| compound | symmetry | case | functional | remark | result |
|---|---|---|---|---|---|
| CuAlSn2O6 | R3 | - | r2SCAN | doubtful | N(E) within ~0.2 eV of EF 0.128 states/eV per atom |
| MgCuNF | P3m1 | - | PBEsol | - | N(E) within ~0.2 eV of EF 1.171 states/eV per atom; mean Fermi velocity ⟨vF⟩ 1.211 10⁵ m/s |
| tetratin triphosphide | R-3m | -0.75% uniaxial deformation along [11-20] | rev-vdW-DF2 | - | N(E) within ~0.2 eV of EF 0.307 states/eV per atom; E_strained − E_unstrained 0.332 meV/atom; σ (uniaxial, tension positive) -0.630 GPa |
| ordered Ta0.5Nb0.5N | Pmm2 | under 15 GPa | LDA | - | N(E) within ~0.2 eV of EF 0.082 states/eV per atom |
| CoZnOS | P3m1 | - | PBE | - | N(E) within ~0.2 eV of EF 0.310 states/eV per atom; mean Fermi velocity ⟨vF⟩ 1.648 10⁵ m/s; degree of spin polarisation around EF -78.50 %; maximum site-projected spin moment 2.559 Bohr magnetons |
| WNbP2Br2 | P-6m2 | - | rev-vdW-DF2 | - | N(E) within ~0.2 eV of EF 0.725 states/eV per atom |
| V3Mn3Sn2 | Pm | under 2.5 GPa | AM05 | - | N(E) within ~0.2 eV of EF 0.848 states/eV per atom; degree of spin polarisation around EF 5.29 %; maximum site-projected spin moment 1.591 Bohr magnetons |
| HfTaNi6 | P-6m2 | +2% biaxial strain parallel to (11-20) | PBE | - | N(E) within ~0.2 eV of EF 0.465 states/eV per atom |